- AlGa3N2P2 (P3m1, #156), +1.5% strain along the [11-20] axis, no transverse cell relaxation: PBEsol calculated energy gap 0.00 eV